Calculated properties

At the isotropic Eliashberg theory in r2SCAN level, L21-Ni2TiAl shows a T_c (iso. Eliashberg, r2SCAN) of 2.8 K.
According to isotropic Eliashberg theory in r2SCAN, Tm4Pd3Ge (Pmm2) has a T_c (iso. Eliashberg, r2SCAN) of 0.5 K.
According to isotropic Eliashberg theory in r2SCAN, Zr8C3N4 (C2/m) has a T_c (iso. Eliashberg, r2SCAN) of 0.0 K.